{"compound": "amorphous InGaZnO4 slab bearing 6.9 OH per square nanometer of surface", "system": "band of the Ga-O stretch of O bonded to Al, Ga and In (mixed with the symmetric In-O stretch of O bonded to Al, Ga and In; one mode per cell) at the reacting site after the step O-H* + O-AlMe2* → (O)2AlMe* + CH4 (earlier: AlMe3 monomer binds at O-H and loses Me as CH4), cell area 1.2 nm²", "method": "r2SCAN+rVV10", "remark": "such values missed their lab check in r2SCAN+rVV10; one small patch, and a learned potential made the glass; noisy force constants; the product may have lower forms", "harmonic wavenumber [cm-1]": 511, "harmonic wavenumber with D in place of H [cm-1]": 496}
{"compound": "monoclinic gallium sesquioxide", "system": "pair made of Fe on the Ga site and S on the O site (FeGa–SO), charge +2, spin 5/2, on the O site with 3 Ga at a mean 1.91 Å and the Ga site with 6 O at a mean 2.00 Å, about C1 symmetry, nucleus: O with 3 Ga at 1.88 to 2.13 Å and 1 Fe at 2.02 Å, 2.02 Å from the atom with the most spin", "method": "r2SCAN on HSE06 geometries", "quadrupole coupling eQVzz/h of ¹⁷O [MHz]": -2.69, "net spin on the atom (in its Voronoi cell) [electrons]": 0.108}
{"compound": "Si(100)-(2×1):H with one H bonded to each Si of every dimer", "system": "band of the bend of SiH bonded to three Si (8 modes per cell) at the reacting site after the step Si-H* + Ru(EtCp)(dmpd) → Si-Ru(EtCp)* + Hdmpd (dmpd = 2,4-dimethylpentadienyl), cell area 1.2 nm²", "method": "GGA-PBEsol", "remark": "not checked against measurements; the product may have lower forms; rough, from few k-points", "infrared intensity (per cell, summed over both in-plane directions) [km/mol]": 2200}
{"compound": "the reaction (CH3)2NNH2* → N(CH3)2* + NH2* on Ru(0001) precovered with 2.0 CH2CHCHCH2 per nm²", "system": "1.02 nm² cell", "method": "rev-vdW-DF2", "remark": "this method missed its lab check on clean surfaces' barriers; any barrier to entering the layer is left out", "energy of the transition state relative to the gas-phase reactant [eV]": -0.92}
{"compound": "fluorinated wurtzite ZnO(10-10), with 11.9 F per nm²", "system": "ligand transfer F* + PCl3 → Cl* + PFCl2, which hands Cl to a top Zn atom (originally bonded to 4 F and 1 O), 1.34 nm² cell", "method": "r2SCAN+rVV10", "remark": "the product has a lower form; the surface is metastable, as it has a lower form", "length of the new Cl-Zn bond in the product [Å]": 2.34}
{"compound": "a-SiO2 (4.1 Si-CH3/nm²)", "system": "C atom (in C12H28HfO4; bonded to H, O and 2 C; one of 4 alike) of reacted Hf(OiPr)4 (split into C9H21HfO3 (on O) and C3H7O (on Si)), adsorbate coverage of 0.34 per nm²", "method": "r2SCAN ΔSCF on r2SCAN+rVV10 geometries", "remark": "not checked against measurements; one small patch, and a learned potential made the glass; other products may be lower", "core-level C 1s binding-energy shift (relative to C bonded to H, O and 2 C in gaseous Hf(OiPr)4) [eV]": -0.40, "initial-state part of the C 1s shift (relative to C bonded to H, O and 2 C in gaseous Hf(OiPr)4) [eV]": 0.22, "final-state (screening) part of the C 1s shift (relative to C bonded to H, O and 2 C in gaseous Hf(OiPr)4) [eV]": -0.62}
{"compound": "C2H6 adsorbed on Al/Cu-terminated θ-CuAl2(101)", "method": "detailed balance with unit sticking on rev-vdW-DF2", "remark": "this method missed its lab check on binding energies", "log10 of the desorption rate constant in s⁻¹ (200 °C)": 11.9, "log10 of the desorption rate constant in s⁻¹ (300 °C)": 12.1, "log10 of the desorption rate constant in s⁻¹ (400 °C)": 12.2}
{"compound": "glassy In2O3", "system": "reaction In-O + H2 → In-H + H-O of one molecule with one In-O bond, lowest value found among bonds of this type", "method": "PBE0-D3(BJ) on r2SCAN+rVV10 geometries", "remark": "the same calculation in r2SCAN+rVV10 missed its lab check on reaction energies; a learned potential made the glass; the search is unsure in glasses with a metal; reducing the cations instead may be far more favourable; the attacked bond doesn't fully break", "reaction energy (from the free gas and the empty glass, negative if favourable) [eV]": -0.59}
{"compound": "clean, distorted cubic TaN(100) surface", "system": "C atom (bonded to H, 2 C and Mg, and to Ta of the surface; C-C 1.42 to 1.43 Å, C-Mg 2.38 Å, C-surface Ta 2.81 Å) of intact adsorbed MgCp2, adsorbate coverage of 0.65 per nm²", "method": "RPBE ΔSCF on r2SCAN+rVV10 geometries", "remark": "its lab check passed, but had no case like this; the thin slab distorts; the surface is metastable, as it has a lower form; partly dissociated, with a bond stretched by over 18%; the slab is probably too thin, so it may be 0.4 eV off", "core-level C 1s binding energy (from the Fermi level, calibrated to one measured line) [eV]": 285.05}
{"compound": "a-InZnO (In:Zn = 1:2)", "system": "Zn atom (bonded to 4 O; 3.51 Å from the defect) at an O vacancy with one H 2.4 Å away (charge -1; as H on metal; the missing O was bonded to 2 In and 2 Zn; the metals nearest to the vacant site are In at 1.8 Å, Zn at 2.2 Å, In at 2.4 Å, Zn at 2.4 Å and Zn at 3.5 Å)", "method": "HSE06 on r2SCAN geometries", "remark": "such values missed their lab check; a learned potential made the glass; it may ionize in a larger cell; metals trap two of the electrons, and in HSE06 such forms are almost never as stable as charge +1", "quadrupole coupling C_Q of ⁶⁷Zn [MHz]": -16.2}
{"compound": "metal-ferroelectric-metal stack of (001)-oriented P4mm PbTiO3 and Rh(001) electrodes at zero bias", "system": "16 cation planes, lower termination TiO2, upper termination PbO, face-centered cubic Rh epitaxially strained to the film, no intermixing, single domain, P toward the lower interface", "method": "RPBE on r2SCAN+rVV10 geometries", "remark": "not checked against measurements; carriers spilled into the film in r2SCAN+rVV10, so barriers and fields reflect a pinned band edge, not the interface", "out-of-plane electric field in the film (negative if it opposes the polarization) [MV/cm]": -3.9}
{"compound": "monoclinic ZrO2", "space_group": "P21/c", "system": "Te on O's site, charge -1, spin 1/2, on the O site with 3 Zr at a mean 2.09 Å, about C1 symmetry, nucleus: Zr with 7 O at 2.04 to 2.30 Å, 3.07 Å from the atom with the most spin", "method": "HSE", "remark": "hardly checked against measurements for such a metal; the orbital term is left out, and may be large; the isotropic part lacks core polarization", "axial ⁹¹Zr hyperfine coupling b (A∥ = a + 2b) [MHz]": -6.33}